Calculated properties

Compound & expt. & Functional & Result \\
\hline
AlPO$_{4}$(10-10) (P3$_{1}$21) grown on Cr$_{2}$O$_{3}$(01-12) (R-3c), fit 2 & - & r2SCAN+rVV10 with HSE06 band edges & VBM of AlPO$_{4}$ relative to Cr$_{2}$O$_{3}$ -3.35 eV; CBM of AlPO$_{4}$ relative to Cr$_{2}$O$_{3}$ -0.0565 eV \\
Al$_{2}$O$_{3}$(100) (C2/m) grown on GaAs(100) (F-43m) & the interface of GaAs with Al2O3: valence band offset 3.67 eV (GaAs's edge is the higher, film, HR-XPS core-level), conduction band offset 2.09 eV (Al2O3's edge is the higher, (100) face, ALD film on S-passivated n-GaAs, XPS and energy loss) & r2SCAN+rVV10 with HSE06 band edges & VBM of Al$_{2}$O$_{3}$ relative to GaAs -4.01 eV; CBM of Al$_{2}$O$_{3}$ relative to GaAs 1.33 eV \\
Fm-3m SrF2(110) on F-43m BeTe(110) & - & r2SCAN+rVV10 with HSE06 band edges & VBM of SrF$_{2}$ relative to BeTe -6.65 eV; CBM of SrF$_{2}$ relative to BeTe 0.0365 eV \\
ZnS(110) (F-43m) grown on BiVO$_{4}$(010) (Pbcn) & - & r2SCAN+rVV10 with HSE06 band edges & VBM of ZnS relative to BiVO$_{4}$ 1.68 eV; CBM of ZnS relative to BiVO$_{4}$ 1.53 eV \\
R-3m CuAlO2(01-12) on P-3m1 Ba3MgNb2O9(10-12) & - & r2SCAN+rVV10 with HSE06 band edges & VBM of CuAlO$_{2}$ relative to Ba$_{3}$MgNb$_{2}$O$_{9}$ 2.21 eV; CBM of CuAlO$_{2}$ relative to Ba$_{3}$MgNb$_{2}$O$_{9}$ 1.45 eV \\
Fdd2 PtF4(010) on I4/mmm SnF4(001), fit 2 & - & r2SCAN+rVV10 with HSE06 band edges & VBM of PtF$_{4}$ relative to SnF$_{4}$ 0.970 eV; CBM of PtF$_{4}$ relative to SnF$_{4}$ -1.27 eV \\
BaSe(100) (Fm-3m) grown on Lu$_{2}$O$_{3}$(100) (Ia-3) & - & r2SCAN+rVV10 with HSE06 band edges & VBM of BaSe relative to Lu$_{2}$O$_{3}$ 2.17 eV; CBM of BaSe relative to Lu$_{2}$O$_{3}$ -0.884 eV \\
TiO$_{2}$(112) (I4$_{1}$/amd) grown on GaAs(110) (F-43m) & - & r2SCAN+rVV10 with HSE06 band edges & VBM of TiO$_{2}$ relative to GaAs -3.42 eV; CBM of TiO$_{2}$ relative to GaAs -1.13 eV \\
Fm-3m KF(100) on Fm-3m ZrO2(111) & - & r2SCAN+rVV10 with HSE06 band edges & VBM of KF relative to ZrO$_{2}$ -1.27 eV; CBM of KF relative to ZrO$_{2}$ 2.14 eV \\
MoTe$_{2}$(0001) (P6$_{3}$/mmc) grown on SnSe(100) (Pnma) & - & r2SCAN+rVV10 with HSE06 band edges & VBM of MoTe$_{2}$ relative to SnSe -0.391 eV; CBM of MoTe$_{2}$ relative to SnSe -0.165 eV \\
SiC$_{2}$N$_{4}$(110) (Pn-3m) grown on AlAs(110) (F-43m) & - & r2SCAN+rVV10 with HSE06 band edges & VBM of SiC$_{2}$N$_{4}$ relative to AlAs -1.70 eV; CBM of SiC$_{2}$N$_{4}$ relative to AlAs 1.88 eV \\
Al$_{2}$O$_{3}$(0001) (R-3c) grown on Bi$_{2}$Se$_{3}$(0001) (R-3m) & - & r2SCAN+rVV10 with HSE06 band edges & VBM of Al$_{2}$O$_{3}$ relative to Bi$_{2}$Se$_{3}$ -1.49 eV; CBM of Al$_{2}$O$_{3}$ relative to Bi$_{2}$Se$_{3}$ 6.48 eV \\
P63mc GaN(10-10) on P-31m SrSb2O6(11-20), fit 3 & - & r2SCAN+rVV10 with HSE06 band edges & VBM of GaN relative to SrSb$_{2}$O$_{6}$ 2.00 eV; CBM of GaN relative to SrSb$_{2}$O$_{6}$ 0.342 eV \\
Na$_{2}$Se(111) (Fm-3m) grown on KAgO(101) (I4/mmm) & - & r2SCAN+rVV10 with HSE06 band edges & VBM of Na$_{2}$Se relative to KAgO 0.205 eV; CBM of Na$_{2}$Se relative to KAgO 0.193 eV \\
P42/mnm GeO2(101) on R-3c Ga2O3(10-11) & - & r2SCAN+rVV10 with HSE06 band edges & VBM of GeO$_{2}$ relative to Ga$_{2}$O$_{3}$ 0.388 eV; CBM of GeO$_{2}$ relative to Ga$_{2}$O$_{3}$ -0.497 eV \\
Sr$_{2}$B$_{2}$O$_{5}$(001) (P2$_{1}$/c) grown on CuGaS$_{2}$(110) (I-42d), fit 2 & - & r2SCAN+rVV10 with HSE06 band edges & VBM of Sr$_{2}$B$_{2}$O$_{5}$ relative to CuGaS$_{2}$ -2.55 eV; CBM of Sr$_{2}$B$_{2}$O$_{5}$ relative to CuGaS$_{2}$ 1.43 eV \\